First-principles data

DFT-r2SCAN predicts that Cs3SO4H (space group P-43m, cubic) has an E_form of -1.6 eV/atom.
PBEsol+D3(BJ) predicts that MgZn3Se3Te (space group Amm2, orthorhombic) ((001) in-plane biaxial strain of +1.5%) has a computed bandgap energy of 1.1 eV.
BLYP gives Sc3Ni2Hg (space group P4/mmm) an E_form of -0.6 eV/atom.
PET-OMat-S (machine-learned potential) gives PdIn2SnBi (space group P3m1, trigonal) an incompressibility of 48 GPa.